We ran PET-OMat-S (machine-learned potential) on CoNiCu3 in No. 8 and found that its aggregate shear-wave velocity VS is 2.701 km s⁻¹ and its elastic Debye temperature θD is 400.2 K.

We ran PET-OMAD-S (machine-learned potential) on Hg2SnSiAs4 in No. 39 and found that its aggregate shear-wave velocity VS is 1.806 km s⁻¹ and its elastic Debye temperature θD is 203.1 K.

We ran PET-MAD-S 1.6 (machine-learned potential) on Cu2HgGeSe3Te in No. 39 and found that its aggregate shear-wave velocity VS is 1.809 km s⁻¹ and its elastic Debye temperature θD is 207.8 K.

When Sc3Ti3FeBiSb in No. 190 is calculated with SevenNet-0 (machine-learned potential), the aggregate shear-wave velocity VS is 2.043 km s⁻¹ and the elastic Debye temperature θD is 250.9 K.

When CaLaGaSn in No. 38 is calculated with r²SCAN, the aggregate shear-wave velocity VS is 2.453 km s⁻¹ and the elastic Debye temperature θD is 262.4 K.

When Ta2RhPt in Cmmm is calculated with r²SCAN, the aggregate shear-wave velocity VS is 2.506 km s⁻¹ and the elastic Debye temperature θD is 332.1 K.

When Ta3Ag in No. 65 (at 8 GPa) is calculated with HSE, the aggregate shear-wave velocity VS is 1.972 km s⁻¹ and the elastic Debye temperature θD is 256.7 K.

We ran GGA-PBEsol on MgMoF6 in No. 163 and found that its aggregate shear-wave velocity VS is 2.632 km s⁻¹ and its elastic Debye temperature θD is 365.9 K.